First-principles data

When the reaction H2O(g) → O(surface) + H2(g) on O-covered Ge(100) at 0.8 O atoms/nm², starting from the clean p(2×2) buckled-dimer surface (1.28 nm² cell) is calculated with RPBE//r2SCAN+rVV10 (remark: r2SCAN+rVV10 missed its lab check on metals; a rebuilt layer, which a real surface needn't reach), the mean ΔE_rxn from zero up to this coverage is 0.30 eV. When the reaction OH(surface) + 1/2 Br2(g) → Br(surface) + 1/2 O2(g) + 1/2 H2(g) on hydroxylated monoclinic HfO2(-111), with 2.3 terminal OH and 2.3 bridging OH per nm², after replacing 0.8 OH per nm² by Br (1.31 nm² cell) is calculated with RPBE//r2SCAN+rVV10 (remark: not checked against measurements), the mean ΔE_rxn from zero up to this coverage is 1.58 eV. When the reaction HF(g) → F(surface) + 1/2 H2(g) on initially bare CoSi2(111), ending in a Si-Co-Si trilayer, after adsorbing 0.9 F per nm² (1.10 nm² cell) is calculated with RPBE//r2SCAN+rVV10 (remark: not checked against measurements), the mean ΔE_rxn from zero up to this coverage is -0.76 eV. We ran HSE06//r2SCAN+rVV10 on the reaction N(surface) + 3 HCl(g) → 3 Cl(surface) + NH3(g) on rearranged bare (0001) surface of β-Si3N4 after chlorine replaces 1.3 nitrogen atoms per square nanometer in a ratio of 3 Cl to one N (1.50 nm² cell) (remark: not checked against measurements; a rebuilt layer, which a real surface needn't reach; its edge-sharing tetrahedra may be unusually reactive) and found that its mean ΔE_rxn from zero up to this coverage is -6.99 eV and its average ΔE of reaction over the coverage range from 0.7 per nm² to the present coverage is -7.74 eV.